First-principles data

cubic elemental ruthenium [Fm-3m], (110) equi-biaxial tensile straining with free Poisson relaxation perpendicular to the plane
functional: r²SCAN
elastic strain energy per atom under a biaxial strain of 0.8%: 3.6 meV atom⁻¹
elastic strain energy per atom under a biaxial strain of 2%: 22.3 meV atom⁻¹

cubic cobalt metal [Fm-3m], sheared along [-1-12] on (111), cell otherwise free to relax
functional: PBEsol
remark: past the first instability in PBEsol
energy increase ΔE relative to the unsheared crystal at 17.5% shear strain: 97.6 meV atom⁻¹
energy increase ΔE relative to the unsheared crystal at 21% shear strain: 140.2 meV atom⁻¹
energy increase ΔE relative to the unsheared crystal at 24.5% shear strain: 185.9 meV atom⁻¹
energy increase ΔE relative to the unsheared crystal at 28% shear strain: 231.5 meV atom⁻¹
energy increase ΔE relative to the unsheared crystal at 31.5% shear strain: 276.3 meV atom⁻¹

tetragonal titanium monoaluminide [P4/mmm], L1₀, uniaxial compressive stress along [110], all other stress components zero
functional: r²SCAN
remark: past the first instability in r2SCAN
stored elastic energy at 14% strain in compression: 238.9 meV atom⁻¹
stored elastic energy at 16% strain in compression: 327.1 meV atom⁻¹
stored elastic energy at 18% strain in compression: 438.1 meV atom⁻¹
stored elastic energy at 20% strain in compression: 574.6 meV atom⁻¹
stored elastic energy at 22% strain in compression: 741.7 meV atom⁻¹
stored elastic energy at 24% strain in compression: 944.4 meV atom⁻¹

cubic gold dialuminide [Fm-3m], C1 fluorite lattice, fully relaxed shear along [110] on the (001) plane
functional: r²SCAN
remark: past the first instability in r2SCAN
energy increase ΔE relative to the unsheared crystal at 28% shear strain: 232.5 meV atom⁻¹

cubic boron monoarsenide [F-43m], (111) equi-biaxial tensile straining with free Poisson relaxation perpendicular to the plane
functional: r²SCAN
elastic strain energy per atom under a biaxial strain of 0.8%: 2.1 meV atom⁻¹
elastic strain energy per atom under a biaxial strain of 2%: 12.3 meV atom⁻¹
elastic strain energy per atom under a biaxial strain of 4%: 46.6 meV atom⁻¹
elastic strain energy per atom under a biaxial strain of 6%: 99.4 meV atom⁻¹
elastic strain energy per atom under a biaxial strain of 8%: 167.7 meV atom⁻¹
elastic strain energy per atom under a biaxial strain of 10%: 248.4 meV atom⁻¹

cubic boron monophosphide [F-43m], tensile loading in the [110] direction, uniaxial stress state
functional: r²SCAN
stored elastic energy at 15% elongation: 238.2 meV atom⁻¹
stored elastic energy at 17.5% elongation: 306.5 meV atom⁻¹
stored elastic energy at 20% elongation: 378.4 meV atom⁻¹

hexagonal dipalladium silicide [P-62m], Fe2P-type, (11-20)[0001] shear, other stress components relaxed
functional: r²SCAN
energy increase ΔE relative to the unsheared crystal at 1.4% shear strain: 0.9 meV atom⁻¹
energy increase ΔE relative to the unsheared crystal at 3.5% shear strain: 5.6 meV atom⁻¹
energy increase ΔE relative to the unsheared crystal at 7% shear strain: 22.0 meV atom⁻¹
energy increase ΔE relative to the unsheared crystal at 8.8% shear strain: 33.7 meV atom⁻¹
energy increase ΔE relative to the unsheared crystal at 10.5% shear strain: 47.4 meV atom⁻¹
energy increase ΔE relative to the unsheared crystal at 12.2% shear strain: 62.9 meV atom⁻¹

cubic potassium metatantalate [Pm-3m], cubic perovskite, uniaxial tension along [111], lateral stresses relaxed
functional: r²SCAN
remark: run without spin, though a magnetic state lies lower at the highest stress; past the first instability in r2SCAN
stored elastic energy at 45% elongation: 1512.1 meV atom⁻¹
stored elastic energy at 47.5% elongation: 1644.7 meV atom⁻¹
stored elastic energy at 50% elongation: 1777.6 meV atom⁻¹
stored elastic energy at 52.5% elongation: 1910.1 meV atom⁻¹
stored elastic energy at 55% elongation: 2041.4 meV atom⁻¹
stored elastic energy at 57.5% elongation: 2170.8 meV atom⁻¹

cubic cobalt monoaluminide [Pm-3m], sheared along [-1-11] on (112), cell otherwise free to relax
functional: r²SCAN
energy increase ΔE relative to the unsheared crystal at 21% shear strain: 122.7 meV atom⁻¹
energy increase ΔE relative to the unsheared crystal at 24.5% shear strain: 155.8 meV atom⁻¹
energy increase ΔE relative to the unsheared crystal at 28% shear strain: 189.2 meV atom⁻¹
energy increase ΔE relative to the unsheared crystal at 31.5% shear strain: 222.9 meV atom⁻¹
energy increase ΔE relative to the unsheared crystal at 35% shear strain: 256.4 meV atom⁻¹

cubic zinc monoselenide [F-43m], tensile loading in the [111] direction, uniaxial stress state
functional: r²SCAN
stored elastic energy at 1% elongation: 0.8 meV atom⁻¹
stored elastic energy at 2.5% elongation: 4.7 meV atom⁻¹
stored elastic energy at 5% elongation: 18.0 meV atom⁻¹
stored elastic energy at 7.5% elongation: 39.3 meV atom⁻¹
stored elastic energy at 10% elongation: 67.5 meV atom⁻¹
stored elastic energy at 12.5% elongation: 100.5 meV atom⁻¹

tetragonal barium metatitanate [P4mm], tetragonal perovskite structure, tensile loading in the [111] direction, all other stress components relaxed
functional: r²SCAN
remark: in r2SCAN the structure is unstable, or nearly so, even before it's strained; the structure may change to another form before the highest stress
stored elastic energy at 15% elongation: 110.8 meV atom⁻¹
stored elastic energy at 17.5% elongation: 136.4 meV atom⁻¹

molybdenum [Im-3m], ordered alloy with Cd substituting for 1 of 16 Mo atoms, charge-neutral Mo15Cd cell with Pm-3m symmetry, uniaxial tensile loading along [100], all other stress components relaxed to zero
functional: r²SCAN
stored elastic energy at 1% elongation: 1.6 meV atom⁻¹
stored elastic energy at 2.5% elongation: 9.5 meV atom⁻¹
stored elastic energy at 5% elongation: 35.8 meV atom⁻¹
stored elastic energy at 7.5% elongation: 75.2 meV atom⁻¹
stored elastic energy at 10% elongation: 124.0 meV atom⁻¹
stored elastic energy at 11.2% elongation: 150.4 meV atom⁻¹

Mo3Si [Pm-3n], Cr3Si-type structure, in tension along [100], other stresses relaxed
functional: r²SCAN
stored elastic energy at 1% elongation: 1.9 meV atom⁻¹
stored elastic energy at 2.5% elongation: 11.2 meV atom⁻¹
stored elastic energy at 5% elongation: 41.9 meV atom⁻¹
stored elastic energy at 7.5% elongation: 88.1 meV atom⁻¹
stored elastic energy at 10% elongation: 146.3 meV atom⁻¹
stored elastic energy at 12.5% elongation: 213.7 meV atom⁻¹

hexagonal moly disulfide [P63/mmc], 2H, (10-10)[-12-10] shear, all other stress components relaxed
functional: r2SCAN+rVV10
remark: past the first instability in r2SCAN+rVV10
energy increase ΔE relative to the unsheared crystal at 17.5% shear strain: 127.0 meV atom⁻¹
energy increase ΔE relative to the unsheared crystal at 21% shear strain: 170.9 meV atom⁻¹
energy increase ΔE relative to the unsheared crystal at 24.5% shear strain: 214.6 meV atom⁻¹

BeSe [F-43m], in shear on (111) along [11-2], other stresses relaxed
functional: r²SCAN
energy increase ΔE relative to the unsheared crystal at 21% shear strain: 90.0 meV atom⁻¹
energy increase ΔE relative to the unsheared crystal at 24.5% shear strain: 117.8 meV atom⁻¹
energy increase ΔE relative to the unsheared crystal at 28% shear strain: 147.8 meV atom⁻¹
energy increase ΔE relative to the unsheared crystal at 31.5% shear strain: 179.8 meV atom⁻¹
energy increase ΔE relative to the unsheared crystal at 35% shear strain: 213.4 meV atom⁻¹
energy increase ΔE relative to the unsheared crystal at 38.5% shear strain: 248.2 meV atom⁻¹

cubic ruthenium monosilicide [Pm-3m], sheared along [11-1] on (123), cell otherwise free to relax
functional: r²SCAN
remark: past the first instability in r2SCAN
energy increase ΔE relative to the unsheared crystal at 14% shear strain: 96.3 meV atom⁻¹
energy increase ΔE relative to the unsheared crystal at 17.5% shear strain: 143.1 meV atom⁻¹
energy increase ΔE relative to the unsheared crystal at 21% shear strain: 193.0 meV atom⁻¹
energy increase ΔE relative to the unsheared crystal at 24.5% shear strain: 244.4 meV atom⁻¹
energy increase ΔE relative to the unsheared crystal at 28% shear strain: 295.2 meV atom⁻¹

cubic indium monoarsenide [F-43m], under uniaxial compression along [110], all other stress components relaxed
functional: r²SCAN
stored elastic energy at 0.8% strain in compression: 0.4 meV atom⁻¹
stored elastic energy at 2% strain in compression: 2.8 meV atom⁻¹
stored elastic energy at 4% strain in compression: 11.8 meV atom⁻¹
stored elastic energy at 6% strain in compression: 27.5 meV atom⁻¹
stored elastic energy at 8% strain in compression: 50.6 meV atom⁻¹
stored elastic energy at 10% strain in compression: 81.8 meV atom⁻¹

NiGe [Pnma], MnP-type structure, axes b < a < c, in tension along [100], other stresses relaxed
functional: r²SCAN
stored elastic energy at 26.2% elongation: 178.8 meV atom⁻¹
stored elastic energy at 27.5% elongation: 190.0 meV atom⁻¹

cubic aluminium arsenide [F-43m], under uniaxial compression along [100], all other stress components relaxed
functional: r²SCAN
stored elastic energy at 0.8% strain in compression: 0.4 meV atom⁻¹
stored elastic energy at 2% strain in compression: 2.2 meV atom⁻¹
stored elastic energy at 4% strain in compression: 8.8 meV atom⁻¹
stored elastic energy at 6% strain in compression: 19.3 meV atom⁻¹
stored elastic energy at 8% strain in compression: 33.5 meV atom⁻¹
stored elastic energy at 10% strain in compression: 50.9 meV atom⁻¹

cubic trinickel aluminide [Pm-3m], L1₂ structure, shear on (111) along [11-2], all other stresses relaxed
functional: PBEsol
remark: past the first instability in PBEsol
energy increase ΔE relative to the unsheared crystal at 14% shear strain: 28.5 meV atom⁻¹
energy increase ΔE relative to the unsheared crystal at 17.5% shear strain: 38.9 meV atom⁻¹
energy increase ΔE relative to the unsheared crystal at 21% shear strain: 49.3 meV atom⁻¹
energy increase ΔE relative to the unsheared crystal at 24.5% shear strain: 59.2 meV atom⁻¹

WC [P-6m2], WC-type structure, in tension along [0001], other stresses relaxed
functional: r²SCAN
stored elastic energy at 1% elongation: 3.0 meV atom⁻¹
stored elastic energy at 2.5% elongation: 18.2 meV atom⁻¹
stored elastic energy at 5% elongation: 69.3 meV atom⁻¹
stored elastic energy at 7.5% elongation: 148.5 meV atom⁻¹
stored elastic energy at 10% elongation: 251.2 meV atom⁻¹
stored elastic energy at 12.5% elongation: 373.6 meV atom⁻¹

monoclinic Cu6Sn5 [C2/c], η′-phase structure, axes b < c < a, β = 98°, in shear on (110) along [-110], other stresses relaxed
functional: r²SCAN
energy increase ΔE relative to the unsheared crystal at 1.4% shear strain: 0.5 meV atom⁻¹
energy increase ΔE relative to the unsheared crystal at 3.5% shear strain: 2.9 meV atom⁻¹
energy increase ΔE relative to the unsheared crystal at 7% shear strain: 11.1 meV atom⁻¹
energy increase ΔE relative to the unsheared crystal at 10.5% shear strain: 24.5 meV atom⁻¹
energy increase ΔE relative to the unsheared crystal at 14% shear strain: 42.9 meV atom⁻¹
energy increase ΔE relative to the unsheared crystal at 17.5% shear strain: 64.8 meV atom⁻¹

aluminium nitride [P63mc], ordered alloy with B substituting for 1 of 4 Al atoms, wz-Al3BN4, charge-neutral, SG Cm, B in fully occupied (0001) layers, shear loading on (10-10) along [-12-10], remaining stresses relaxed
functional: r²SCAN
remark: the cell distorts with no load, and only one orientation of that was followed; B has broken a bond, so the cell is no longer wurtzite
energy increase ΔE relative to the unsheared crystal at 1.4% shear strain: 0.6 meV atom⁻¹
energy increase ΔE relative to the unsheared crystal at 3.5% shear strain: 3.5 meV atom⁻¹
energy increase ΔE relative to the unsheared crystal at 7% shear strain: 13.7 meV atom⁻¹
energy increase ΔE relative to the unsheared crystal at 10.5% shear strain: 29.8 meV atom⁻¹
energy increase ΔE relative to the unsheared crystal at 14% shear strain: 50.9 meV atom⁻¹
energy increase ΔE relative to the unsheared crystal at 17.5% shear strain: 75.3 meV atom⁻¹

cubic hafnium(III) nitride [Fm-3m], tensile loading in the [110] direction, uniaxial stress state
functional: r²SCAN
remark: past the first instability in r2SCAN
stored elastic energy at 35% elongation: 835.3 meV atom⁻¹
stored elastic energy at 37.5% elongation: 912.0 meV atom⁻¹
stored elastic energy at 40% elongation: 988.4 meV atom⁻¹
stored elastic energy at 42.5% elongation: 1064.0 meV atom⁻¹
stored elastic energy at 45% elongation: 1138.5 meV atom⁻¹

Al3Sc [Pm-3m], L12 structure, in shear on (111) along [-1-12], other stresses relaxed
functional: r²SCAN
remark: past the first instability in r2SCAN
energy increase ΔE relative to the unsheared crystal at 21% shear strain: 154.6 meV atom⁻¹
energy increase ΔE relative to the unsheared crystal at 24.5% shear strain: 197.6 meV atom⁻¹
energy increase ΔE relative to the unsheared crystal at 28% shear strain: 242.7 meV atom⁻¹
energy increase ΔE relative to the unsheared crystal at 31.5% shear strain: 289.3 meV atom⁻¹
energy increase ΔE relative to the unsheared crystal at 35% shear strain: 335.8 meV atom⁻¹

cubic rhodium monosilicide [P213], B20 structure, loaded in tension along [111] under uniaxial stress
functional: r²SCAN
stored elastic energy at 1% elongation: 1.1 meV atom⁻¹
stored elastic energy at 2.5% elongation: 6.4 meV atom⁻¹
stored elastic energy at 5% elongation: 23.7 meV atom⁻¹
stored elastic energy at 7.5% elongation: 49.7 meV atom⁻¹
stored elastic energy at 10% elongation: 81.7 meV atom⁻¹
stored elastic energy at 12.5% elongation: 117.1 meV atom⁻¹

indium monophosphide [F-43m], ordered alloy with Ge substituting for 1 of 8 In atoms, charge-neutral In7GeP8 cell with F-43m symmetry, sheared on the (111) plane in the [11-2] direction, remaining stresses relaxed to zero
functional: r²SCAN
energy increase ΔE relative to the unsheared crystal at 21% shear strain: 56.0 meV atom⁻¹
energy increase ΔE relative to the unsheared crystal at 24.5% shear strain: 73.4 meV atom⁻¹
energy increase ΔE relative to the unsheared crystal at 28% shear strain: 92.6 meV atom⁻¹
energy increase ΔE relative to the unsheared crystal at 31.5% shear strain: 113.3 meV atom⁻¹
energy increase ΔE relative to the unsheared crystal at 35% shear strain: 134.8 meV atom⁻¹
energy increase ΔE relative to the unsheared crystal at 38.5% shear strain: 156.8 meV atom⁻¹

cubic niobium(III) nitride [Fm-3m], sheared along [-1-12] on (111), cell otherwise free to relax
functional: r²SCAN
remark: in r2SCAN the structure is unstable, or nearly so, even before it's strained
energy increase ΔE relative to the unsheared crystal at 21% shear strain: 196.1 meV atom⁻¹
energy increase ΔE relative to the unsheared crystal at 24.5% shear strain: 248.2 meV atom⁻¹
energy increase ΔE relative to the unsheared crystal at 28% shear strain: 302.2 meV atom⁻¹
energy increase ΔE relative to the unsheared crystal at 29.9% shear strain: 331.2 meV atom⁻¹
energy increase ΔE relative to the unsheared crystal at 31.5% shear strain: 354.3 meV atom⁻¹
energy increase ΔE relative to the unsheared crystal at 33.2% shear strain: 378.5 meV atom⁻¹

TiO2 [I41/amd], anatase structure, in tension along [001], other stresses relaxed
functional: r²SCAN
remark: past the first instability in r2SCAN
stored elastic energy at 17.5% elongation: 106.3 meV atom⁻¹
stored elastic energy at 20% elongation: 133.8 meV atom⁻¹
stored elastic energy at 22.5% elongation: 161.7 meV atom⁻¹
stored elastic energy at 25% elongation: 189.1 meV atom⁻¹

cubic scandium(III) nitride [Fm-3m], sheared along [11-2] on (111), cell otherwise free to relax
functional: r²SCAN
remark: past the first instability in r2SCAN
energy increase ΔE relative to the unsheared crystal at 31.5% shear strain: 513.3 meV atom⁻¹
energy increase ΔE relative to the unsheared crystal at 35% shear strain: 613.0 meV atom⁻¹
energy increase ΔE relative to the unsheared crystal at 38.5% shear strain: 715.1 meV atom⁻¹
energy increase ΔE relative to the unsheared crystal at 42% shear strain: 819.7 meV atom⁻¹
energy increase ΔE relative to the unsheared crystal at 45.5% shear strain: 924.3 meV atom⁻¹
energy increase ΔE relative to the unsheared crystal at 49% shear strain: 1028.8 meV atom⁻¹

tetragonal silicon(IV) oxide [P41212], α-cristobalite type, shear plane (001), shear direction [010], other stresses relaxed to zero
functional: r²SCAN
energy increase ΔE relative to the unsheared crystal at 6.1% shear strain: 12.3 meV atom⁻¹
energy increase ΔE relative to the unsheared crystal at 6.6% shear strain: 14.0 meV atom⁻¹

tetragonal tin(IV) oxide [P42/mnm], rutile type, tensile loading in the [001] direction, transverse and shear stresses relaxed
functional: r²SCAN
stored elastic energy at 15% elongation: 193.0 meV atom⁻¹
stored elastic energy at 17.5% elongation: 247.0 meV atom⁻¹
stored elastic energy at 20% elongation: 303.5 meV atom⁻¹